When ZrAg3Cl8 (space group #21) is calculated with r²SCAN+rVV10, the magnetisation μ0M is 0.014 T and the DOS spin polarization at EF is -56 %.
We ran r²SCAN+rVV10 on KMnPuTe3 (space group P21/m) and found that its magnetisation μ0M is 0.28 T.
When Tl3Np3GeS8 (space group R-3m) is calculated with r²SCAN+rVV10, the magnetisation μ0M is 0.28 T.
We ran r²SCAN+rVV10 on PaPuCl5 (space group P21/m) and found that its magnetisation μ0M is 0.51 T.
We ran r²SCAN+U on Li8NpO6 (space group R-3) and found that its magnetisation μ0M is 0.24 T.
When Cu2F3 (space group #44) is calculated with r2SCAN, the magnetisation μ0M is 0.19 T and the DOS spin polarization at EF is -100 %.
We ran r²SCAN+rVV10 on K2O2Cl2 (space group #164) and found that its magnetisation μ0M is 0.15 T.
We ran r2SCAN on TiCu2Na2Se4 (space group #12) and found that its magnetisation μ0M is 0.008 T and its DOS spin polarization at EF is 26 %.
When CrTlNa2Br6 (space group #146) is calculated with r²SCAN+U+rVV10, the magnetisation μ0M is 0.12 T.
When Pd4TiLa2Sb3 (space group #115) is calculated with r2SCAN, the magnetisation μ0M is 0.061 T and the DOS spin polarization at EF is -3 %.
When IrAmH6 (space group #166) is calculated with r2SCAN, the magnetisation μ0M is 0.99 T and the DOS spin polarization at EF is 100 %.
When Na2PuBr2Cl4 (space group C2/m) is calculated with r²SCAN+U, the magnetisation μ0M is 0.17 T.
When Fe8NbTa3 (space group #160) is calculated with r2SCAN, the magnetisation μ0M is 1.22 T and the DOS spin polarization at EF is 42 %.
When full-Heusler Rh2MnSb (space group Fm-3m) is calculated with r2SCAN, the magnetisation μ0M is 1.04 T and the DOS spin polarization at EF is -26 %.
We ran r2SCAN on Mn3FeAl4 (space group P4/mmm) and found that its magnetisation μ0M is 0.063 T and its DOS spin polarization at EF is 18 %.
When Fe10ZrB3 (space group #225) is calculated with r2SCAN, the magnetisation μ0M is 1.72 T and the DOS spin polarization at EF is -41 %.